The neutral tellurium vacancy in a sheet of InSiTe3 (30-atom simulation cell) was studied in r2SCAN (remark: doubtful: a label or description may not fit the structure that was computed), where its mean radial displacement of the defect's first coordination shell (positive outward) equals -0.399 Å. Within r2SCAN, a neutral gold antisite on the magnesium site in CuAu3Mg (space group C2/c, no. 15) (30-atom simulation cell) is found to have a mean radial displacement of the defect's first coordination shell (positive outward) of 0.031 Å and a maximum displacement of a host atom from its unrelaxed position of 0.105 Å. Within r2SCAN, the neutral palladium vacancy (5-fold site) in RhPd3Y2Ge4 (space group P-4m2, no. 115) (40-atom simulation cell) is found to have a mean radial displacement of the defect's first coordination shell (positive outward) of -0.199 Å and a maximum displacement of a host atom from its unrelaxed position of 0.234 Å. Within r2SCAN, the neutral phosphorus vacancy (site 4 of 4) in GaIn7P8 (space group Fmm2, no. 42) (32-atom simulation cell) is found to have a mean radial displacement of the defect's first coordination shell (positive outward) of -0.271 Å and a maximum displacement of a host atom from its unrelaxed position of 0.359 Å. Within r2SCAN, the neutral selenium vacancy (next to 2 Cd and 2 Mg) in Cd4MgS3Se2 (space group P1, no. 1) (30-atom simulation cell) is found to have a mean radial displacement of the defect's first coordination shell (positive outward) of -0.276 Å and a maximum displacement of a host atom from its unrelaxed position of 0.736 Å. The neutral potassium vacancy in KH8N3 (space group C2221, no. 20) (48-atom simulation cell) was studied in r2SCAN (remark: doubtful: the result may have an error that comes from the set-up or the analysis), where its mean radial displacement of the defect's first coordination shell (positive outward) equals 0.075 Å. The neutral cobalt vacancy (site 4 of 4) in Co8WNbTa2 (space group P3m1, no. 156) (36-atom simulation cell) was studied in r2SCAN, where its mean radial displacement of the defect's first coordination shell (positive outward) equals -0.094 Å and its maximum displacement of a host atom from its unrelaxed position equals 0.141 Å. The neutral arsenic vacancy in rock-salt InAs (space group Fm-3m, no. 225) (32-atom simulation cell) was studied in r2SCAN, where its mean radial displacement of the defect's first coordination shell (positive outward) equals 0.122 Å and its maximum displacement of a host atom from its unrelaxed position equals 0.122 Å. Within r2SCAN, the neutral carbon vacancy (site 2 of 2) in Zr5C4N (space group C2/m, no. 12) (30-atom simulation cell) is found to have a mean radial displacement of the defect's first coordination shell (positive outward) of 0.106 Å and a maximum displacement of a host atom from its unrelaxed position of 0.113 Å. A neutral Ge vacancy in Hf2GeAs3 (space group P-4m2) (24-atom cell) was studied in r2SCAN, where its mean radial displacement of the defect's first coordination shell (positive outward) equals -0.039 Å and its maximum displacement of a host atom from its unrelaxed position equals 0.110 Å. The neutral mercury vacancy (site 3 of 5) in Hg5MgSeTe5 (space group P1, no. 1) (36-atom simulation cell) was studied in r2SCAN, where its mean radial displacement of the defect's first coordination shell (positive outward) equals -0.300 Å and its maximum displacement of a host atom from its unrelaxed position equals 0.329 Å. Within PBEsol, a neutral bismuth antisite on the magnesium site (9-fold site) in Bi2IrMg6 (space group P31m, no. 157) (27-atom simulation cell) is found to have a mean radial displacement of the defect's first coordination shell (positive outward) of 0.088 Å and a maximum displacement of a host atom from its unrelaxed position of 0.231 Å. Within r2SCAN, the neutral platinum vacancy in In3Pt2Y2 (space group C2/m, no. 12) (28-atom simulation cell) is found to have a mean radial displacement of the defect's first coordination shell (positive outward) of -0.018 Å and a maximum displacement of a host atom from its unrelaxed position of 0.210 Å. The neutral gallium vacancy (9-fold site) in Ga6NiCa (space group P4/mmm, no. 123) (32-atom simulation cell) was studied in r2SCAN, where its mean radial displacement of the defect's first coordination shell (positive outward) equals -0.095 Å and its maximum displacement of a host atom from its unrelaxed position equals 0.347 Å. A neutral Au vacancy in NbAuAl (space group I4mm) (27-atom cell) was studied in r2SCAN, where its mean radial displacement of the defect's first coordination shell (positive outward) equals -0.045 Å and its maximum displacement of a host atom from its unrelaxed position equals 0.105 Å. The neutral fluorine vacancy (site 2 of 3) in Y2CsF7 (space group Cmmm, no. 65) (40-atom simulation cell) was studied in HSE06, where its mean radial displacement of the defect's first coordination shell (positive outward) equals -0.009 Å and its maximum displacement of a host atom from its unrelaxed position equals 0.040 Å. The neutral vanadium vacancy in α-VLi7N4 (48-atom simulation cell) was studied in PBEsol, where its mean radial displacement of the defect's first coordination shell (positive outward) equals 0.297 Å and its maximum displacement of a host atom from its unrelaxed position equals 0.360 Å. Within r2SCAN, the neutral hafnium vacancy in ZrHfAsP (space group P-6m2, no. 187) (32-atom simulation cell) is found to have a mean radial displacement of the defect's first coordination shell (positive outward) of -0.038 Å and a maximum displacement of a host atom from its unrelaxed position of 0.082 Å. The neutral yttrium vacancy in AgYS2 (space group Pnma, no. 62) (32-atom simulation cell) was studied in PBEsol, where its mean radial displacement of the defect's first coordination shell (positive outward) equals 0.226 Å and its maximum displacement of a host atom from its unrelaxed position equals 2.844 Å. Within r2SCAN, the neutral nickel vacancy (12-fold site) in In2Ni6N (space group P4/mmm, no. 123) (36-atom simulation cell) is found to have a mean radial displacement of the defect's first coordination shell (positive outward) of -0.002 Å and a maximum displacement of a host atom from its unrelaxed position of 0.169 Å. Within r2SCAN, a neutral Te-on-Si antisite in Y4SiPTe2 (space group P2/m) (32-atom cell) is found to have a mean radial displacement of the defect's first coordination shell (positive outward) of 0.178 Å and a maximum displacement of a host atom from its unrelaxed position of 0.187 Å. Within r2SCAN, a neutral strontium antisite on the barium site in V2SrBa2O8 (space group R-3m, no. 166) (26-atom simulation cell) is found to have a mean radial displacement of the defect's first coordination shell (positive outward) of -0.034 Å and a maximum displacement of a host atom from its unrelaxed position of 0.085 Å. Within r2SCAN, a neutral As vacancy (site 1 of 3) in Ga4AlAs5 (space group I-4m2) (50-atom cell) is found to have a mean radial displacement of the defect's first coordination shell (positive outward) of -0.258 Å and a maximum displacement of a host atom from its unrelaxed position of 0.279 Å. A neutral cobalt antisite on the iridium site in Co6IrTi (space group P4/mmm, no. 123) (32-atom simulation cell) was studied in r2SCAN (remark: doubtful), where its mean radial displacement of the defect's first coordination shell (positive outward) equals -0.043 Å and its maximum displacement of a host atom from its unrelaxed position equals 0.045 Å. Within r2SCAN, a neutral platinum antisite on the tantalum site in Pt2Co4MoTa (space group Amm2, no. 38) (32-atom simulation cell) is found to have a mean radial displacement of the defect's first coordination shell (positive outward) of -0.009 Å and a maximum displacement of a host atom from its unrelaxed position of 0.056 Å. Within r2SCAN, the neutral tin vacancy (next to 3 Ge and 1 Sn) in Sn3GeSi8 (space group P3m1, no. 156) (48-atom simulation cell) is found to have a mean radial displacement of the defect's first coordination shell (positive outward) of -0.528 Å and a maximum displacement of a host atom from its unrelaxed position of 0.568 Å. Within r2SCAN, the neutral lanthanum vacancy in YLaO3 (space group P-6m2, no. 187) (45-atom simulation cell) is found to have a mean radial displacement of the defect's first coordination shell (positive outward) of 0.177 Å and a maximum displacement of a host atom from its unrelaxed position of 0.520 Å. Within PBEsol, a neutral Sn-on-Sb antisite (site 2 of 3) in Ba2Sn2Sb3 (space group P-1) (28-atom cell) is found to have a mean radial displacement of the defect's first coordination shell (positive outward) of -0.096 Å and a maximum displacement of a host atom from its unrelaxed position of 0.156 Å. A neutral Sr vacancy in SrIn2N2 (space group P63/mmc) (40-atom cell) was studied in r2SCAN, where its mean radial displacement of the defect's first coordination shell (positive outward) equals 0.119 Å and its maximum displacement of a host atom from its unrelaxed position equals 0.128 Å. Within r2SCAN, a neutral Hf-on-Ti antisite in HfZr2TiN4 (space group P3m1) (32-atom cell) is found to have a mean radial displacement of the defect's first coordination shell (positive outward) of 0.031 Å and a maximum displacement of a host atom from its unrelaxed position of 0.031 Å. Within r2SCAN, a neutral Ag vacancy (next to 8 Ag and 4 In) in Ag12In3Sn (space group Fmmm) (32-atom cell) is found to have a mean radial displacement of the defect's first coordination shell (positive outward) of -0.036 Å and a maximum displacement of a host atom from its unrelaxed position of 0.097 Å. A neutral S vacancy (site 1 of 2) in BaLaMn2S5 (space group P4/mmm) (36-atom cell) was studied in r2SCAN (remark: not the ground state), where its mean radial displacement of the defect's first coordination shell (positive outward) equals 0.290 Å and its maximum displacement of a host atom from its unrelaxed position equals 0.290 Å.